amorphous InGaZnO4 of low density (4.75 g/cm³), O atom (neighbours Ga at 1.84 Å (which has 4 O), In at 2.09 Å (4 O), In at 2.14 Å (5 O); 2.75 Å from the defect) at an O vacancy (charge +2; the missing O was bonded to 2 In and 1 Ga; nearest metals In at 2.1 Å, In at 2.3 Å, Ga at 2.7 Å, Ga at 3.3 Å and Ga at 3.9 Å) by HSE06 ΔSCF on r²SCAN geometries (remark: not checked against measurements; a learned potential made the glass; without the cell's charged background, about 0.2 eV higher per unit of positive charge) → O 1s core-level shift (CLS) from the mean O binding energy in the pristine film 0.22 eV
product complex of the vapor-phase ligand redistribution BCl<sub>3</sub> + Al(C<sub>2</sub>H<sub>5</sub>)<sub>3</sub> → BCl<sub>2</sub>CH<sub>2</sub>CH<sub>3</sub> + Al(C<sub>2</sub>H<sub>5</sub>)<sub>2</sub>Cl, singlet by ωB97X-D3(BJ) → aluminum–chlorine distance for the bond that the reaction forms 2.30 angstrom, Al-Cl Mayer bond order (bond formed by the reaction) 0.62
β-Si<sub>3</sub>N<sub>4</sub>(0001) with 6.0 surface NH<sub>2</sub> and 6.0 surface NH species per square nanometre, reaction N-H* + Si(nPr)Cl3 → N-Si(nPr)Cl2* + HCl (first ligand exchange), 1.50 nm² cell by r²SCAN+rVV10 (remark: this method missed its lab check on barriers) → energy barrier measured from the adsorbed state 0.54 eV, E<sub>TS</sub> relative to separated reactants 0.00 eV
organosilicate glass (SiCOH) with one methyl group to each Si (modelled as Si22C22O33H66), reaction Si-CH3 + HCl → Si-Cl + CH4 of one molecule with one Si-CH3 bond, at the bond with the lowest transition state found by r²SCAN+rVV10 (remark: barely checked against measurements; the glass is a bond-switching model; probably about 0.2 eV too low, to judge by coupled cluster on molecules) → activation energy relative to the molecule's lowest-energy state next to the bond 1.50 eV
gas-phase dissociative ionization e⁻ + BCl2(acac) → BCl(acac) + Cl⁺ + 2 e⁻, acac: acetylacetonato by PBE0-D3(BJ)//ωB97X-D3(BJ) (remark: not checked against measurements) → thermochemical reaction threshold ΔE(0 K) 16.25 eV
H-terminated Si(001)-(2×1) under +3.0% in-plane strain, reaction Si2H6(g) + H* → SiH3* + SiH4(g) (exchange with a surface group; the molecule's Si atom gives one of its own H atoms to the leaving group, and takes the surface's) at a surface Si atom, 2.51 nm² cell by ωB97M-V//r²SCAN+rVV10 (remark: not checked against measurements) → adsorption energy prior to reaction, negative for binding -0.52 eV, ΔE<sub>rxn</sub> from the separated reactants to the separated products -0.33 eV, E<sub>rxn</sub> with the gaseous product still adsorbed, relative to the separated reactants -0.62 eV, E<sub>des</sub> of the gaseous product 0.29 eV
SiCl2CH3* → SiClCH3* + Cl* on the Si-terminated C54-TiSi2(111) surface by harmonic transition-state theory on RPBE//rev-vdW-DF2 → log10 of the forward rate coefficient in s⁻¹ at 200 °C 12.1, log10 of the forward rate coefficient in s⁻¹ at 300 °C 12.2, log10 of the forward rate coefficient in s⁻¹ at 400 °C 12.3, log₁₀(k_−1/s⁻¹), reverse step, per site with θ = 1 for each reacting adsorbate, T = 300 °C 12.2
gaseous SiMeBr2, name: dibromo(methyl)silicon by binary-encounter-Bethe (BEB) theory on Hartree-Fock orbitals with an ωB97M-V threshold (remark: not checked against measurements) → total electron-impact ionization cross section Q<sub>ion</sub>(10 eV) 0.275 Å², total electron-impact ionization cross section Q<sub>ion</sub>(12 eV) 0.740 Å², total electron-impact ionization cross section Q<sub>ion</sub>(15 eV) 2.68 Å², total electron-impact ionization cross section Q<sub>ion</sub>(20 eV) 6.13 Å², total electron-impact ionization cross section Q<sub>ion</sub>(30 eV) 10.5 Å², total electron-impact ionization cross section Q<sub>ion</sub>(50 eV) 13.5 Å²
free-standing 2H-MoTe<sub>2</sub> monolayer with Co at the Te site by hybrid DFT (HSE06) (remark: such sites, shapes and spins missed their lab check) → d(Co–Mo) to the nearest neighbour at q = -1 2.56 angstrom, q<sub>Bader</sub>(Co), charge state -1 0.10 e
I-substituted CoSi<sub>2</sub>(111) (Si-terminated, one Si → I, site depth 1.5 Å) by rev-vdW-DF2 (remark: this method missed its lab check on pure metals; the thin clean slab is slightly more stable with its upper planes slid; metastable, as the impurity lies over 1 eV lower away from the site) → I_Si defect formation energy with chemical potentials fixed by gas-phase HI minus ½ H<sub>2</sub> for I and the elemental solid for Si 3.20 eV, solute segregation energy (zero at the corresponding site 6.1 Å deep, negative where this site is more stable) -0.09 eV
structural model 2 of SiO<sub>2</sub> on (001)-oriented Si, O atom (bonded to 2 Si at 1.62 to 1.64 Å with an angle of 142°; 3.5 Å from the defect's centre; 1.4 Å into the amorphous SiO2 from the interface) at a Si dangling bond (backed by three Si, a model of the Pb1 centre) (charge +1; 1.4 Å into the Si from the interface) in a stack by PBEsol ΔSCF on HSE06 geometries (remark: atoms' shifts narrowly missed their lab check; one small model of the interface) → E<sub>B</sub> − ⟨E<sub>B</sub>⟩ for O 1s (average taken inside the amorphous SiO<sub>2</sub> without the defect) 0.02 eV, initial-state contribution to the O 1s core-level shift relative to the mean line position inside defect-free amorphous SiO<sub>2</sub> 0.66 eV, ΔBE(O 1s), final-state component, w.r.t. avg. BE inside defect-free a-SiO<sub>2</sub> -0.64 eV
Ru(0001) with 6.0 Cl/nm² on the terrace, etch step *RuO3 + *Cl → RuO3Cl(g) (the Ru is an adatom, and takes Cl from the terrace), 1.01 nm² cell by RPBE//r²SCAN+rVV10 (remark: not checked against measurements; a higher saddle may lie on the way; the open-shell product is less sure; the saddle may be that of another motion) → overall barrier including desorption (largest rise from any state to a later one) 2.84 eV